Calculated properties

Formula; Space group; Case; measured; Functional; Remark; Result
Zr2HfN3(001); I4/mmm, no. 139; 6.9 Å thick; -; DFT-LDA; -; work function 2.53 eV
Sn3TiS4Te2Se2; C2/m, no. 12; -; -; TPSS; -; density of states within about 0.4 eV of the Fermi level 0.317 states/eV per atom
GeSi2; C2/m, no. 12; -; -; DFT-LDA; doubtful: it includes the strain energy of another functional's geometry; formation energy 0.05 eV/atom
GaIn2As3; Cm, no. 8; As_{Ga}^{0}, biaxially strained by -1% in the (001) plane, supercell of 30 atoms, pure-element chemical potentials; -; GGA-PBE; doubtful; formation energy 1.58 eV
SnHfO4(110); I41md, no. 109; 7.2 Å thick; -; r2SCAN meta-GGA; -; ionization energy 8.06 eV
OsSbSe; P21/c, no. 14; -; -; HSE06 hybrid DFT; -; calculated smallest direct gap 2.022 eV
β-silicon nitride(0001); P63/m, no. 176; 5.9 Å thick; Si3N4 (amorphous): electron affinity = 2.1 eV; PBE0@PBE; -; electron affinity 3.13 eV
Cd3SSeTe; P3m1, no. 156; V_{Cd}^{0} (next to 3 S and 1 Se), 24-atom supercell, referenced to the pure elements; -; GGA-PBEsol; -; formation energy 3.00 eV
FeCo(11-20); P-6m2, no. 187; 7.4 Å thick; -; DFT-LDA; doubtful; work function 4.35 eV
IrCoHfSi2(110); Cmme, no. 67; 9.5 Å thick; -; r2SCAN meta-GGA; -; net magnetic moment 0.12 μB/atom
IrTiO4(010); Cmmm, no. 65; 9.7 Å thick; -; GGA-PBEsol; -; work function 5.81 eV
Mg6TeSeO12; R-3, no. 148; -; -; GGA-PBEsol; -; "elastic constant C44 78.70 GPa; highest zone-centre vibration of the computed cell 771.6 cm⁻¹; energy of mixing from Mg3TeO6 and Mg3SeO6 in the R-3 structure 9.153 meV/atom; Poisson's ratio (Hill average) 0.264; longitudinal speed of sound in a polycrystal 7.401 km/s; transverse speed of sound in a polycrystal 4.189 km/s"
Hf5Al2C3; R-3m; -; -; GGA-PBEsol; -; "lattice constant a 3.252 Å; lattice constant c 50.76 Å"
A-type yttrium oxide(0001); P-3m1, no. 164; 5.8 Å thick; -; optB88-vdW; -; ionization energy 6.45 eV
triclinic magnesium pyroborate; -; N_{O} (site 1 of 5), with 5% nitrogen; -; GGA-PBE; -; "lattice constant a 3.174 Å; lattice constant b 6.232 Å; lattice constant c 9.281 Å; mean distance from the doped site to its nearest neighbour 1.411 Å; change in volume per atom 0.797 %"
titanium dioxide; Pnma, no. 62; -; -; GGA-PBEsol; -; "lattice constant a 5.896 Å; lattice constant b 3.712 Å; lattice constant c 9.011 Å"
iron antimonate; Cmmm, no. 65; F_{O} (next to 1 Fe and 2 Sb), 1 of 16 replaced; -; GGA-PBEsol; -; calculated gap between filled and empty levels 0.000 eV
VSr2O4; -; (001)-oriented film, thickness of about 13 Å, with substitution of the outermost Sr by Ba; -; DFT-LDA; -; net magnetic moment 0.11 μB/atom
MoTi2Si6(001); C222, no. 21; 19.6 Å thick; -; DFT-LDA; -; work function 4.02 eV
TiSi; Cmmm; (010) surface, 8.3 Å film; -; GGA-PBEsol; -; work function 3.67 eV
Sr3Ca3Au2ZnHg; Amm2; -; -; PBE+D3; doubtful: it includes the strain energy of another functional's geometry; formation energy -0.45 eV/atom
IrWO4; P21/c, no. 14; -; -; GGA-PBEsol; -; shortest distance between two atoms 1.934 Å
triarsenic acid; P-1, no. 2; -; -; DFT-LDA; -; "calculated widest gap near the Fermi level 3.295 eV; calculated gap between filled and empty levels 3.295 eV"
SnBiSbSe4; R3m; sheet, 2 layers; -; r2SCAN+rVV10; doubtful; ionization energy 5.53 eV